crystal & method & result \\
\hline
adsorbed AlHF$_{2}$ on Al/Rh-terminated RhAl(110) & rev-vdW-DF2 & smallest bond length between Al of the adsorbate and Rh of the surface 2.48 angstrom; shortest adsorbate-surface Al-Al bond length 2.73 angstrom; smallest bond length between F of the adsorbate and Al of the surface 1.93 angstrom; smallest bond length between H of the adsorbate and Rh of the surface 1.65 angstrom; maximum Al–F bond distance in the adsorbate 1.81 angstrom; d_Al–H of the adsorbed species 2.01 angstrom \\
AlCl adsorbed on the Rh(211) surface & rev-vdW-DF2 & smallest bond length between Al of the adsorbate and Rh of the surface 2.53 angstrom; d_Al–Cl of the adsorbed species 2.12 angstrom \\